Formula  Symmetry  Functional  Remark  Result
α-ZnC₂O₄·2H₂O  -  r2SCAN+rVV10  -  elastic constant C44 9.7 GPa; elastic constant C55 14.1 GPa; elastic constant C66 8.3 GPa; elastic constant C15 0.9 GPa; elastic constant C25 0.1 GPa; elastic constant C35 3.6 GPa
CaYRhGa  No. 38  r2SCAN meta-GGA  -  elastic constant C11 96.8 GPa; elastic constant C12 58.0 GPa; elastic constant C13 57.4 GPa; elastic constant C22 79.1 GPa; elastic constant C23 44.8 GPa; elastic constant C33 77.1 GPa
MgRu2Sn2  P4/mbm  r2SCAN meta-GGA  -  elastic constant C11 192 GPa; elastic constant C12 147 GPa; elastic constant C13 99.4 GPa; elastic constant C33 243 GPa; elastic constant C44 73.0 GPa; elastic constant C66 41.3 GPa
In8Ga3  C2/m  r2SCAN meta-GGA  elastically unstable  elastic constant C46 -2.7 GPa
VMoO₅  No. 8  r2SCAN+U  -  elastic constant C44 47.9 GPa; elastic constant C55 51.1 GPa; elastic constant C66 55.7 GPa; elastic constant C15 -33.2 GPa; elastic constant C25 11.6 GPa; elastic constant C35 -33.5 GPa
β-NiC₂O₄  -  r2SCAN+U  -  elastic constant C44 74.8 GPa; elastic constant C55 45.9 GPa; elastic constant C66 38.2 GPa; elastic constant C15 25.8 GPa; elastic constant C25 3.6 GPa; elastic constant C35 6.2 GPa
Ti₂Ru₃Ga  No. 164  r2SCAN meta-GGA  -  elastic constant C11 363 GPa; elastic constant C12 167 GPa; elastic constant C13 163 GPa; elastic constant C33 364 GPa; elastic constant C44 108 GPa; elastic constant C14 -5.2 GPa
ZrNbPd  No. 129  r2SCAN meta-GGA  -  elastic constant C11 208 GPa; elastic constant C12 108 GPa; elastic constant C13 110 GPa; elastic constant C33 238 GPa; elastic constant C44 37.7 GPa; elastic constant C66 78.9 GPa
KAg₃Se₂  No. 12  r2SCAN meta-GGA  -  elastic constant C46 6.8 GPa
Ba2(O2)F2  C2/m  r2SCAN meta-GGA  -  elastic constant C11 113 GPa; elastic constant C12 50.0 GPa; elastic constant C13 48.9 GPa; elastic constant C22 99.0 GPa; elastic constant C23 47.6 GPa; elastic constant C33 104 GPa
Ba₂PdTeO₆  No. 12  r2SCAN meta-GGA  -  elastic constant C44 27.2 GPa; elastic constant C55 35.4 GPa; elastic constant C66 32.1 GPa; elastic constant C15 16.1 GPa; elastic constant C25 -7.2 GPa; elastic constant C35 7.8 GPa
Zn₂Sn₂SbAs₃  No. 5  r2SCAN+rVV10  -  elastic constant C11 105 GPa; elastic constant C12 45.7 GPa; elastic constant C13 32.2 GPa; elastic constant C22 88.9 GPa; elastic constant C23 46.4 GPa; elastic constant C33 102 GPa
Ag₂GaAlTe₄  No. 82  r2SCAN+rVV10  -  elastic constant C16 0.2 GPa
Ag₃PSe₄  No. 31  r2SCAN meta-GGA  -  elastic constant C44 12.2 GPa; elastic constant C55 10.8 GPa; elastic constant C66 9.0 GPa
C₆H₄BrHgNO₂  No. 15  r2SCAN+rVV10  -  elastic constant C44 1.8 GPa; elastic constant C55 7.8 GPa; elastic constant C66 17.5 GPa; elastic constant C15 0.3 GPa; elastic constant C25 -1.7 GPa; elastic constant C35 6.3 GPa
ErRhGa  No. 62  r2SCAN meta-GGA  -  elastic constant C11 168 GPa; elastic constant C12 97.0 GPa; elastic constant C13 81.9 GPa; elastic constant C22 156 GPa; elastic constant C23 126 GPa; elastic constant C33 188 GPa
double perovskite Sr₂CaTeO₆  -  r2SCAN meta-GGA  -  elastic constant C46 5.9 GPa
IrIn₄S₂  No. 12  r2SCAN+rVV10  -  elastic constant C46 -0.8 GPa
C₅H₁₀ClN₃  No. 14  r2SCAN+rVV10  -  elastic constant C46 0.8 GPa
CaAl2Si2-type BaCd₂As₂  -  r2SCAN+rVV10  -  elastic constant C11 101 GPa; elastic constant C12 31.5 GPa; elastic constant C13 30.6 GPa; elastic constant C33 89.9 GPa; elastic constant C44 26.9 GPa; elastic constant C14 5.7 GPa
Rb6Ge2O7  P21/c  r2SCAN meta-GGA  -  elastic constant C44 20.6 GPa; elastic constant C55 16.8 GPa; elastic constant C66 18.3 GPa; elastic constant C15 0.6 GPa; elastic constant C25 2.7 GPa; elastic constant C35 -0.6 GPa
HfPd₄Au₄  No. 139  r2SCAN meta-GGA  -  elastic constant C11 227 GPa; elastic constant C12 120 GPa; elastic constant C13 151 GPa; elastic constant C33 225 GPa; elastic constant C44 75.5 GPa; elastic constant C66 40.7 GPa
Ta₅NbRu₆  No. 71  r2SCAN meta-GGA  -  elastic constant C44 94.4 GPa; elastic constant C55 113 GPa; elastic constant C66 90.9 GPa
Co₄Si  No. 87  r2SCAN meta-GGA  -  elastic constant C16 -67.7 GPa